DFT results

Calculations on tetragonal intermetallic Nb₂W (001) [I4/mmm, #139] (slab thickness = 4.9 Å) with LDA yield a vacuum work function of 3.27 eV.
With r²SCAN, we obtain for Ge substituting for P in CaPS3 [P21/c] (1 in 8) a theoretical max. energy gap near E_F of 2.857 eV and a theoretical HOMO-LUMO gap of 0.351 eV.
Calculations on rhombohedral intermetallic Ag₅Al₃ (112̄0) [R3m, #160] (slab thickness = 5.8 Å) with GGA-PBEsol yield an E_surf of 1.12 J/m².
With r2SCAN+D3(BJ)-ATM, we obtain for monoclinic rubidium tin chloride RbSnCl₃ (100) [P2₁/m, #11] (slab thickness = 16.5 Å) an ionization potential of 6.09 eV.
With HSE, we obtain for Li substituting for Au in BaAuCu [P-6m2] (1 in 8) a DOS within ~0.4 eV of E_F of 0.351 states/eV per atom.
With PET-OMAD-S (machine-learned potential), we obtain for rhombohedral molybdenum ruthenium germanide MoRu₃Ge₄ [R3, #146] a bulk modulus K of 181 GPa.
Calculations on a neutral missing gallium atom (v_Ga) (site 2 of 6) in trigonal Ga₆As₅Sb [P3m1, #156] (36 atoms per supercell, pure elements as reference) with PET-OMat-S (machine-learned potential) yield a formation enthalpy of 2.78 eV.
Calculations on tetragonal intermetallic Sc₅IrNi₄ (110) [P4/mmm, #123] (slab thickness = 6.6 Å) with r²SCAN yield a vacuum work function of 3.74 eV.
Calculations on substitutional tantalum on the iridium site (Ta_Ir) in hexagonal intermetallic IrAl₃ [P6₃/mmc, #194] (doped with 25% tantalum) with optB88-vdW yield a DOS within ~0.4 eV of E_F of 0.293 states/eV per atom.
Calculations on a neutral missing calcium atom (v_Ca) in rhombohedral calcium indium titanium oxide CaIn₂TiO₆ [R3, #146] (40 atoms per supercell, pure elements as reference) with r²SCAN yield a formation enthalpy of 9.56 eV.
With r2SCAN+D3(BJ), we obtain for tetragonal silver copper tin selenide Ag₂CuSnSe₄ (100) [I4̄, #82] (slab thickness = 5.9 Å) a vacuum work function of 5.20 eV.
Calculations on Ta5Sb4 [I4/m] with r²SCAN yield a DOS within ~0.2 eV of E_F of 0.386 states/eV per atom.